Calculated properties

crystal & space group & system & method & remark & ΔEf [eV atom⁻¹] & expt. \\
\hline
LuGa3Te4 & I422 & - & r²SCAN & - & -0.40 & - \\
TaNb2ReS8 & P2/m & - & r2SCAN+rVV10 & doubtful: it includes the strain energy of another functional's geometry & -1.03 & - \\
GeSn3O4 & P4mm & - & r²SCAN & doubtful: it includes the strain energy of another functional's geometry & -1.27 & - \\
NiIn4AuSn4 & C2 & - & LAK & doubtful: it includes the strain energy of another functional's geometry & 0.06 & - \\
LaNiSi & I41md & - & SevenNet-0 (machine-learned potential) & - & -0.74 & - \\
SnGeSeTe & - & freestanding sheet & PET-OMat-S (machine-learned potential) & doubtful: it includes the strain energy of another functional's geometry & -0.21 & - \\
TiMoRu2 & P4/mmm & - & GGA-PBE & - & -0.26 & - \\
AlPSe3 & R-3 & - & DFT-LDA & doubtful: it includes the strain energy of another functional's geometry & -0.33 & - \\
Pb2Mn2PAs & Pmm2 & - & GGA-PBE & - & -0.10 & - \\
Cs2Rb4Mn2O5 & C2/m & - & PBE+U & - & -1.46 & - \\
LiCuF2 & P4/mmm & - & GGA-PBE & - & -1.78 & - \\
Cr3TaNb2C6 & P-6 & - & r²SCAN & doubtful: it includes the strain energy of another functional's geometry & 0.11 & - \\
InGa3Al2Sb6 & P3m1 & - & r²SCAN & doubtful: it includes the strain energy of another functional's geometry & -0.24 & - \\
PbMoCSn & Pmm2 & - & r²SCAN & doubtful: it includes the strain energy of another functional's geometry & 0.76 & - \\
ZrMoN2 & R-3m & - & optB88-vdW & - & -1.37 & - \\
CdPbS2 & P4/mmm & - & GGA-PBEsol & - & -0.20 & - \\
MnTi2PbO6 & R3 & - & GGA-PBEsol & - & -2.31 & - \\
HfZrO4 & I41/a & - & GGA-PBE & doubtful: it includes the strain energy of another functional's geometry & -3.41 & - \\
Cs2Ba3Sr3 & R3m & - & SevenNet-0 (machine-learned potential) & - & 0.15 & - \\
NbMo3S7Se & P3m1 & - & rev-vdW-DF2 & doubtful: it includes the strain energy of another functional's geometry & -1.01 & - \\
Rb4CoAuC4 & P-3m1 & - & MACE-MPA-0 (machine-learned potential) & - & 0.11 & - \\
HfVN2 & P-6m2 & - & GGA-PBE & - & -1.17 & - \\
ScInSi2O7 & C2 & - & SevenNet-0 (machine-learned potential) & - & -2.74 & - \\
Mg2PCl & P3m1 & - & PET-MAD-S 1.6 (machine-learned potential) & - & -1.27 & - \\
CdI2-type FeBr2 & P-3m1 & - & SevenNet-0 (machine-learned potential) & doubtful: it includes the strain energy of another functional's geometry & -0.55 & formation enthalpy = -251 kJ/mol (298 K) \\
Ba2Hf2As3Br3 & P-6m2 & - & GGA-PBEsol & - & -1.25 & - \\
SrCaHf2O6 & Fm-3m & - & GGA-PBEsol & - & -3.41 & - \\
CaLaCo2O6 & Fm-3m & - & GGA-PBEsol & - & -2.09 & - \\
AuInTe2 & R3m & - & GGA-PBE & - & -0.22 & - \\
BaCaZr2O6 & P4/mmm & - & MS2 & doubtful: it includes the strain energy of another functional's geometry & -3.40 & - \\
Ag2AlGaTe4 & I-4 & - & DFT-LDA & - & -0.27 & - \\
AgCu2Al & P-6m2 & - & RPBE & doubtful: it includes the strain energy of another functional's geometry & 0.01 & - \\